First-principles data

crystal & symmetry & case & theory & result \\
\hline
Nb$_{6}$FeAl & Pm$\bar{3}$, no. 200 & - & DFT-r2SCAN & enthalpy of formation -0.1 eV atom⁻¹ \\
Sc3MgO & Pm-3m & (211) surface & DFT-r2SCAN & E$_{surf}$ 1.4 J/m^2 \\